First-principles data

Mg<sub>32</sub>BeV<sub>7</sub>O<sub>40</sub> (No. 83) by r²SCAN+U => density 3.94 g/cm3, decomposition energy ΔE<sub>d</sub> (compound minus competing phases) 37 meV per atom
SrCr3O4 (Pm-3n) by r2SCAN => density 5.15 g/cm3, cohesive energy 5.01 eV atom⁻¹
CoScTe (No. 216) by rev-vdW-DF2 => density 7.04 g/cm3, decomposition energy ΔE<sub>d</sub> (compound minus competing phases) 26 meV per atom
Ca<sub>8</sub>Ti<sub>7</sub>TcO<sub>24</sub> (No. 2) by r2SCAN => density 4.21 g/cm3, decomposition energy ΔE<sub>d</sub> (compound minus competing phases) 1 meV per atom, cohesive energy 6.42 eV atom⁻¹
Ir<sub>9</sub>CdSn<sub>8</sub>Bi<sub>2</sub> (No. 164) by r2SCAN => density 12.89 g/cm3, decomposition energy ΔE<sub>d</sub> (compound minus competing phases) 59 meV per atom, cohesive energy 4.95 eV atom⁻¹, density of states at the Fermi energy 0.41 per eV per atom
Ag<sub>3</sub>Al<sub>5</sub>S<sub>9</sub> (No. 1) by r2SCAN => density 3.39 g/cm3, decomposition energy ΔE<sub>d</sub> (compound minus competing phases) 53 meV per atom, cohesive energy 4.08 eV atom⁻¹
Mg<sub>3</sub>Zn<sub>12</sub>GeF<sub>32</sub> (No. 5) by r²SCAN+rVV10 => density 4.72 g/cm3, decomposition energy ΔE<sub>d</sub> (compound minus competing phases) 26 meV per atom
Cr<sub>2</sub>RhO<sub>6</sub> (No. 65) by SCAN => density 5.74 g/cm3, density of states at the Fermi energy 0.21 per eV per atom
La<sub>2</sub>Pd<sub>2</sub>Se (No. 164) by r2SCAN => density 7.00 g/cm3, decomposition energy ΔE<sub>d</sub> (compound minus competing phases) 240 meV per atom, cohesive energy 4.90 eV atom⁻¹, density of states at the Fermi energy 0.27 per eV per atom
In2SbTe (P4/mmm) by r²SCAN+rVV10 => density 6.98 g/cm3, decomposition energy ΔE<sub>d</sub> (compound minus competing phases) 67 meV per atom, cohesive energy 2.90 eV atom⁻¹, density of states at the Fermi energy 0.30 per eV per atom
Mn<sub>5</sub>CoN<sub>2</sub> (No. 65) by r2SCAN => density 6.49 g/cm3, decomposition energy ΔE<sub>d</sub> (compound minus competing phases) 58 meV per atom, cohesive energy 4.20 eV atom⁻¹, density of states at the Fermi energy 0.20 per eV per atom
HfZr2TaC2N2 (Cmmm) by r2SCAN => density 10.35 g/cm3, decomposition energy ΔE<sub>d</sub> (compound minus competing phases) 37 meV per atom, cohesive energy 7.72 eV atom⁻¹, density of states at the Fermi energy 0.30 per eV per atom
La<sub>12</sub>CuNi<sub>5</sub>O<sub>24</sub> (No. 2) by r²SCAN+U => density 6.97 g/cm3, decomposition energy ΔE<sub>d</sub> (compound minus competing phases) 15 meV per atom
Ti<sub>2</sub>FeRh (No. 225) by r2SCAN => density 7.47 g/cm3, decomposition energy ΔE<sub>d</sub> (compound minus competing phases) 34 meV per atom, cohesive energy 5.39 eV atom⁻¹, density of states at the Fermi energy 0.59 per eV per atom
Li<sub>3</sub>Fe<sub>13</sub>Co<sub>32</sub>Sn<sub>14</sub>P<sub>2</sub> (No. 115) by r2SCAN => density 8.81 g/cm3, decomposition energy ΔE<sub>d</sub> (compound minus competing phases) 76 meV per atom, cohesive energy 4.29 eV atom⁻¹, density of states at the Fermi energy 0.18 per eV per atom
LaSc<sub>8</sub>Ge<sub>2</sub>S<sub>8</sub> (No. 10) by r2SCAN => density 3.82 g/cm3, cohesive energy 5.50 eV atom⁻¹, density of states at the Fermi energy 0.295 per eV per atom
Ba<sub>3</sub>AlN<sub>3</sub> (No. 14) by r²SCAN+rVV10 => density 5.90 g/cm3, decomposition energy ΔE<sub>d</sub> (compound minus competing phases) 35 meV per atom, cohesive energy 4.51 eV atom⁻¹
HgCdTe<sub>2</sub> (No. 160) by r²SCAN+rVV10 => density 6.80 g/cm3, decomposition energy ΔE<sub>d</sub> (compound minus competing phases) 4 meV per atom, cohesive energy 2.10 eV atom⁻¹
Ag<sub>2</sub>Ga<sub>2</sub>TeS<sub>3</sub> (No. 5) by r2SCAN => density 5.10 g/cm3, decomposition energy ΔE<sub>d</sub> (compound minus competing phases) 25 meV per atom, cohesive energy 3.35 eV atom⁻¹
LiSc<sub>2</sub>Ti<sub>2</sub>N<sub>5</sub> (No. 76) by r2SCAN => density 4.25 g/cm3, decomposition energy ΔE<sub>d</sub> (compound minus competing phases) 19 meV per atom, cohesive energy 6.12 eV atom⁻¹
(NH<sub>4</sub>)<sub>8</sub>(BrO<sub>4</sub>)(IO<sub>4</sub>)<sub>7</sub> (No. 5) by HSE06+D3 => density 3.04 g/cm3
Ta<sub>7</sub>Si<sub>5</sub>As<sub>6</sub>Se (No. 115) by r2SCAN => density 10.32 g/cm3, decomposition energy ΔE<sub>d</sub> (compound minus competing phases) 63 meV per atom, cohesive energy 5.73 eV atom⁻¹, density of states at the Fermi energy 0.24 per eV per atom
Ti<sub>3</sub>Nb<sub>2</sub>Ru<sub>2</sub> (No. 166) by r2SCAN => density 8.05 g/cm3, decomposition energy ΔE<sub>d</sub> (compound minus competing phases) 32 meV per atom, cohesive energy 6.10 eV atom⁻¹, density of states at the Fermi energy 0.61 per eV per atom
LiHoTe<sub>2</sub> (No. 227) by r²SCAN+rVV10 => density 6.33 g/cm3, decomposition energy ΔE<sub>d</sub> (compound minus competing phases) -37 meV per atom